Simulation summary

With LAK, we obtain for Ba2Pt2SnSbGe4 in Amm2, No. 38 (remark: doubtful: it includes the strain energy of another functional's geometry) a ΔE_mix vs. I4mm BaPtSnGe2 and I4mm BaPtSbGe2 of 1.967 meV per atom.